hexagonal hafnium diboride(11-20) surface, film thickness 10.9 Å
functional: optB88-vdW
density of states within about 0.2 eV of the Fermi level: 0.428 states/eV per atom

Ru2CuAl intermetallic [Pmn2_1], (100)-oriented surface, film thickness 8.6 Å
functional: PBE
density of states within about 0.2 eV of the Fermi level: 0.873 states/eV per atom

YB2C2 [P4/mbm], (101) surface, 8.8 Å film
functional: PBEsol
density of states within about 0.2 eV of the Fermi level: 0.222 states/eV per atom

MgMn2Ir intermetallic [Ama2], (100)-oriented surface, film thickness 9.0 Å
functional: PBE
remark: not the ground state
density of states within about 0.2 eV of the Fermi level: 0.987 states/eV per atom
spin polarisation near the Fermi level: -17.13 %
largest spin moment on one atom: 3.783 μB

CoFe intermetallic, thin film exposing the (001) face, ~8 Å thick ({110} of the parent cubic lattice), outermost Fe replaced by Ru
functional: revPBE
density of states within about 0.2 eV of the Fermi level: 1.668 states/eV per atom
spin polarisation near the Fermi level: -32.61 %
largest spin moment on one atom: 1.770 μB

rock-salt zirconium(IV) carbide [Fm-3m]
functional: PBE
density of states within about 0.2 eV of the Fermi level: 0.151 states/eV per atom
mean Fermi velocity: 5.640 10⁵ m/s

LiIr3 [Imm2], (100) surface, 8.0 Å film
functional: PBEsol
density of states within about 0.2 eV of the Fermi level: 0.868 states/eV per atom

Ti2CN(110) surface [P4/mmm], film thickness 8.6 Å
functional: r2SCAN
density of states within about 0.2 eV of the Fermi level: 0.251 states/eV per atom